First-principles data

Calculations on MgLu2S4 in Fd-3m (started as I41/amd) with HSE06@PBE yield a calculated band gap of 2.94 eV.

With DFT-PBEsol, we obtain for Ca3H2I4 in #139 a calculated band gap of 2.31 eV.

Calculations on La2RuAlO6 in Fm-3m with SCAN yield a magnetic moment of 0.10 μB/atom.

Calculations on NbMoO5 in #107 with DFT-r2SCAN (remark: doubtful) yield a volume of 18.2 Å³/atom.